Computed values

According to TASK, V_O with 2 N substituting for 2 adjacent O, near the amorphous HfO₂/amorphous InGa₃Zn₂O₈ interface (within non-crystalline HfO₂, 0.2 Å from interface no. 1) (remark: one site in one model; the glass itself may hold the carrier; includes a wider rearrangement of the stack; the defect moves or rebonds away from this site; the same calculation in HSE06 missed its lab check) has a Fermi level above the amorphous InGa₃Zn₂O₈ VBM at which charge states +3 and +2 have equal formation energy of 1.97 eV.
According to HSE, interstitial O near the a-Al₂O₃/a-InGa₃Zn₂O₈ interface (6.4 Å into the amorphous InGa3Zn2O8 from interface 2, bonded to 1 O at charge +2, bonded to 1 Ga + 2 In + 1 Zn at charge -2) (remark: one site in one model; a metastable level; the defect moves or rebonds away from this site; this method missed its lab check) has a Fermi level above the amorphous InGa₃Zn₂O₈ VBM at which charge states -1 and -2 have equal formation energy of 1.03 eV, a (-1/-2) charge transition level below the CBM of amorphous InGa₃Zn₂O₈ of 1.83 eV, a Fermi level above the amorphous Al₂O₃ VBM at which charge states -1 and -2 have equal formation energy of 0.61 eV and a (-1/-2) charge transition level below the CBM of amorphous Al₂O₃ of 4.82 eV.